Relaxed structures from a DFT study of an As vacancy near the interface of pseudomorphic Al0.25Ga0.75As on GaAs(001)

They can include metastable forms and reference structures, such as a clean host or a free molecule. Learned potentials proposed many of the starting structures, and made any amorphous part.

A periodic cell (Al24As191Ga168, charge -3), relaxed in HSE06:
383
Lattice="11.3359 11.3359 0 -11.3359 11.3359 0 0 0 34.0223" pbc="T T T"
As 1.416 1.415 0.693
As -1.415 4.252 0.692
As 4.252 4.251 0.692
As -4.253 7.084 0.694
As 1.415 7.082 0.691
As 7.084 7.083 0.692
As -7.084 9.921 0.695
As -1.417 9.919 0.694
As 4.252 9.92 0.69
As 9.921 9.921 0.692
As -4.254 12.751 0.695
As 1.415 12.752 0.693
As 7.085 12.752 0.69
As -1.416 15.588 0.694
As 4.253 15.589 0.694
As 1.416 18.421 0.694
Ga 0.001 2.833 2.114
Ga -2.833 5.667 2.113
Ga 2.834 5.666 2.113
Ga -5.667 8.502 2.116
Ga 0 8.499 2.112
Ga 5.669 8.501 2.113
Ga -8.502 11.336 2.116
Ga -2.834 11.335 2.115
Ga 2.835 11.335 2.113
Ga 8.503 11.336 2.113
Ga -5.669 14.169 2.116
Ga 0.001 14.169 2.115
Ga 5.671 14.169 2.112
Ga -2.834 17.004 2.115
Ga 2.835 17.004 2.115
Ga 0.001 19.838 2.116
As -1.413 1.413 3.533
As -4.247 4.248 3.532
As 1.42 4.248 3.533
As -7.081 7.081 3.534
As -1.412 7.08 3.532
As 4.255 7.08 3.531
As -9.916 9.917 3.535
As -4.249 9.916 3.534
As 1.42 9.914 3.529
As 7.088 9.917 3.531
As -7.082 12.749 3.535
As -1.413 12.748 3.533
As 4.257 12.749 3.529
As -4.249 15.584 3.533
As 1.421 15.585 3.533
As -1.413 18.418 3.533
Ga -2.829 2.83 4.954
Ga -5.662 5.663 4.954
Ga 0.004 5.663 4.955
Ga -8.497 8.499 4.956
Ga -2.829 8.496 4.953
Ga 2.838 8.497 4.952
Ga -11.332 11.333 4.957
Ga -5.664 11.332 4.957
Ga 0.005 11.328 4.952
Ga 5.674 11.333 4.953
Ga -8.499 14.166 4.956
Ga -2.83 14.166 4.955
Ga 2.842 14.166 4.95
Ga -5.665 17 4.955
Ga 0.005 17.001 4.956
Ga -2.83 19.836 4.954
As -1.409 4.243 6.371
As -4.242 7.076 6.37
As 1.424 7.078 6.37
As -7.078 9.912 6.373
As -1.409 9.909 6.369
As 4.258 9.912 6.366
As -9.912 12.747 6.373
As -4.244 12.747 6.372
As 1.429 12.742 6.361
As 7.093 12.746 6.37
As -7.079 15.581 6.372
As -1.41 15.581 6.369
As 4.261 15.579 6.369
As -4.245 18.416 6.368
As 1.424 18.415 6.372
As -1.411 21.249 6.372
Ga 0.008 2.827 7.8
Ga -2.825 5.659 7.797
Ga 2.839 5.66 7.798
Ga -5.658 8.492 7.794
Ga 0.007 8.492 7.796
Ga 5.674 8.497 7.793
Ga -8.495 11.329 7.8
Ga -2.826 11.326 7.793
Ga 2.844 11.328 7.792
Ga 8.511 11.331 7.798
Ga -5.662 14.162 7.798
Ga 0.014 14.157 7.783
Ga 5.679 14.163 7.796
Ga -2.828 16.999 7.794
Ga 2.845 16.996 7.793
Ga 0.008 19.833 7.798
As -1.405 1.407 9.213
As -4.235 4.238 9.212
As 1.428 4.24 9.213
As -7.072 7.073 9.207
As -1.403 7.07 9.211
As 4.26 7.078 9.207
As -9.909 9.91 9.212
As -4.239 9.906 9.207
As 1.428 9.909 9.205
As 7.093 9.911 9.207
As -7.075 12.743 9.212
As -1.398 12.741 9.197
As 4.262 12.742 9.206
As -4.242 15.581 9.207
As 1.43 15.569 9.197
As -1.41 18.413 9.207
Ga -2.815 2.825 10.646
Ga -5.653 5.656 10.635
Ga 0.01 5.65 10.646
Ga -8.485 8.492 10.637
Ga -2.822 8.488 10.635
Ga 2.841 8.49 10.636
Ga -11.322 11.329 10.646
Ga -5.658 11.32 10.637
Ga 0.012 11.324 10.633
Ga 5.681 11.33 10.637
Ga -8.494 14.157 10.646
Ga -2.813 14.158 10.619
Ga 2.848 14.159 10.634
Ga -5.663 16.995 10.637
Ga 0.013 16.985 10.62
Ga -2.824 19.834 10.637
As -4.234 7.068 12.045
As -1.4 9.904 12.045
As 4.258 9.913 12.043
As -4.22 12.74 12.023
As 1.424 12.747 12.046
As -7.072 15.577 12.048
As -1.408 15.579 12.038
As 4.267 15.572 12.046
As -4.243 18.414 12.045
As 1.431 18.391 12.023
As -1.406 21.243 12.049
As -1.39 4.225 12.067
As 1.433 7.068 12.051
As -7.073 9.908 12.051
As -9.904 12.739 12.058
As 7.103 12.738 12.052
Ga 0.027 2.808 13.519
Ga -2.815 5.65 13.475
Ga 2.833 5.636 13.492
Ga -5.651 8.485 13.475
Ga 0.009 8.479 13.476
Ga 5.674 8.497 13.473
Ga -8.489 11.324 13.501
Ga -2.825 11.319 13.468
Ga 2.841 11.33 13.472
Ga 8.536 11.339 13.494
Ga -5.64 14.145 13.453
Ga 0.005 14.167 13.474
Ga 5.692 14.162 13.476
Ga -2.824 16.995 13.475
Ga 2.852 16.997 13.47
Ga 0.026 19.811 13.454
As -1.356 1.356 14.932
As -4.217 4.226 14.896
As 1.479 4.194 14.93
As -7.073 7.071 14.88
As -1.392 7.053 14.895
As 4.26 7.076 14.88
As -4.234 9.906 14.877
As 1.423 9.911 14.883
As 7.095 9.911 14.88
As -7.015 12.733 14.856
As 4.259 12.749 14.883
As -1.419 12.752 14.88
As -4.245 15.582 14.875
As 1.419 15.59 14.881
As -1.41 18.416 14.875
As 1.439 21.186 14.856
Ga -2.774 2.813 16.317
Ga 0.022 5.611 16.315
Ga -5.644 5.666 16.292
Ga -2.832 8.479 16.293
Ga 2.838 8.486 16.306
Ga -8.41 8.552 16.344
Ga -5.715 11.242 16.337
Ga -0.005 11.329 16.3
Ga 5.684 11.333 16.305
Ga -2.854 14.154 16.318
Ga 2.841 14.176 16.302
Ga -5.655 17.002 16.315
Ga 0.018 17.026 16.319
Ga -2.832 19.825 16.315
Ga -11.235 11.234 16.385
Ga -8.4 14.075 16.383
Ga 1.398 1.441 17.703
As -4.278 7.111 17.722
As 1.42 7.071 17.717
As -1.427 9.918 17.712
As 4.257 9.915 17.714
As -4.292 12.75 17.705
As 1.414 12.755 17.71
As 7.098 12.751 17.718
As -7.029 15.598 17.724
As -1.419 15.591 17.705
As 4.252 15.599 17.712
As -4.247 18.417 17.716
As 1.416 18.464 17.711
As -1.429 21.203 17.722
As -1.376 4.214 17.771
As -7.279 10.119 17.81
Ga -5.783 8.614 19.019
Ga 2.834 5.633 19.13
Ga -2.839 5.673 19.102
Ga -0.007 8.496 19.119
Ga 5.675 8.497 19.139
Ga -2.873 11.344 19.114
Ga 2.834 11.336 19.125
Ga 8.537 11.337 19.13
Ga -0.009 14.178 19.13
Ga 5.674 14.178 19.119
Ga -2.834 17.001 19.142
Ga 2.827 17.046 19.117
Ga 0.08 2.764 19.228
Ga -5.729 14.113 19.211
Ga 0.045 19.902 19.213
As -7.301 12.646 20.339
As -9.825 10.126 20.35
As -4.267 4.273 20.546
As -7.11 7.148 20.525
As -1.438 7.099 20.546
As 4.249 7.079 20.547
As 1.409 9.922 20.544
As 7.089 9.926 20.549
As -4.318 9.951 20.52
As -1.431 12.754 20.538
As 4.252 12.757 20.544
As -4.259 15.585 20.543
As 1.412 15.604 20.538
As -1.414 18.419 20.545
As 1.419 4.29 20.615
As 9.89 12.752 20.609
Ga -8.611 8.628 21.839
Al -5.794 11.445 21.834
Al -5.703 5.714 21.919
Ga -2.885 8.539 21.915
Al -0.014 11.344 21.948
Ga -8.427 14.127 21.895
Ga 2.826 14.184 21.947
Al 0.036 22.602 21.899
Al -0.009 5.699 21.969
Ga 2.831 8.5 21.955
Al 5.667 11.338 21.957
Ga -2.851 14.177 21.959
Ga 8.471 14.173 21.967
Al -5.667 16.998 21.963
Al -0.008 17.016 21.962
Ga -2.826 19.837 21.961
As 1.404 1.424 23.331
As -7.111 9.954 23.313
As -4.3 12.749 23.335
As 1.415 18.46 23.339
As -1.432 4.267 23.374
As 4.242 4.259 23.375
As -4.274 7.104 23.358
As 1.401 7.11 23.394
As 7.077 7.09 23.378
As -1.441 9.932 23.36
As 4.246 9.927 23.377
As 9.916 9.932 23.376
As 1.407 12.759 23.369
As 7.053 12.762 23.395
As -1.419 15.59 23.377
As 4.243 15.613 23.361
Ga -5.708 8.542 24.737
Ga -8.519 11.352 24.743
Ga 0.004 2.828 24.754
Ga -2.853 5.687 24.77
Ga 2.829 5.672 24.781
Ga -0.021 8.528 24.787
Ga 5.663 8.506 24.79
Ga 2.824 11.345 24.785
Ga 8.496 11.339 24.782
Ga -2.872 11.355 24.756
Ga -5.674 14.181 24.773
Ga -0.009 14.177 24.789
Ga 5.642 14.189 24.788
Ga -2.839 17.008 24.788
Ga 2.813 17.038 24.758
Ga -0.01 19.841 24.773
As -1.42 1.426 26.203
As -4.267 4.27 26.208
As 1.401 4.258 26.203
As -7.092 7.103 26.192
As -1.431 7.096 26.207
As 4.243 7.09 26.216
As -9.928 9.934 26.197
As -4.276 9.931 26.193
As 1.401 9.938 26.217
As 7.073 9.93 26.217
As -7.095 12.756 26.197
As -1.435 12.753 26.201
As 4.237 12.763 26.218
As -4.26 15.594 26.214
As 1.41 15.606 26.202
As -1.419 18.424 26.214
Al -0.006 0.006 27.609
Ga -2.841 2.843 27.607
Ga 2.827 2.839 27.604
Al -5.684 5.687 27.61
Al -0.01 5.675 27.611
Al 5.661 5.674 27.621
Ga -8.514 8.515 27.604
Ga -2.854 8.517 27.606
Ga 2.824 8.511 27.619
Ga 8.496 8.507 27.618
Al -5.682 11.347 27.609
Al 5.658 11.346 27.623
Al -0.017 11.35 27.622
Ga -2.841 14.176 27.618
Ga 2.818 14.185 27.619
Al -0.007 17.01 27.622
As 1.409 1.421 29.035
As -1.423 4.26 29.037
As 4.244 4.256 29.039
As -4.263 7.093 29.038
As 1.405 7.088 29.039
As 7.077 7.088 29.044
As -7.091 9.927 29.036
As -1.428 9.927 29.039
As 4.244 9.929 29.045
As 9.917 9.928 29.039
As -4.261 12.755 29.039
As 1.403 12.762 29.044
As 7.078 12.761 29.039
As -1.42 15.592 29.044
As 4.246 15.601 29.039
As 1.412 18.427 29.038
Ga -0.005 2.839 30.45
Ga -2.842 5.675 30.451
Ga 2.828 5.672 30.453
Ga -5.677 8.51 30.454
Ga -0.01 8.508 30.453
Ga 5.662 8.507 30.457
Ga -8.508 11.342 30.451
Ga -2.843 11.342 30.456
Ga 2.824 11.344 30.457
Ga 8.497 11.342 30.453
Ga -5.674 14.174 30.454
Ga -0.008 14.177 30.464
Ga 5.662 14.179 30.453
Ga -2.839 17.008 30.458
Ga 2.827 17.013 30.456
Ga -0.004 19.843 30.454
As -1.417 1.418 31.879
As -4.257 4.259 31.881
As 1.41 4.256 31.88
As -7.086 7.087 31.883
As -1.42 7.085 31.881
As 4.249 7.085 31.881
As -9.924 9.925 31.881
As -4.259 9.924 31.883
As 1.408 9.925 31.881
As 7.08 9.926 31.881
As -7.087 12.752 31.881
As -1.421 12.753 31.885
As 4.249 12.756 31.881
As -4.258 15.591 31.882
As 1.412 15.595 31.885
As -1.417 18.422 31.882
Al -0.002 0.003 33.295
Ga -2.836 2.837 33.292
Ga 2.831 2.836 33.293
Al -5.671 5.672 33.297
Al -0.004 5.67 33.294
Al 5.665 5.67 33.297
Ga -8.505 8.506 33.295
Ga -2.838 8.504 33.294
Ga 2.83 8.504 33.293
Ga 8.5 8.505 33.294
Al -5.672 11.339 33.298
Al -0.004 11.338 33.299
Al 5.665 11.34 33.295
Ga -2.838 14.172 33.297
Ga 2.832 14.174 33.296
Al -0.003 17.008 33.3
